Simulation summary

| compound | space group | case | functional | result |
|---|---|---|---|---|
| Sr4PtAs2 | I-42d | temperature: 300 | r2SCAN | lattice thermal conductivity along the c axis at 300 K (BTE, r2SCAN) 1.20 W/(m K) |
| BeNH | P4/nmm | - | HSE06 | theoretical direct band gap 4.65 eV |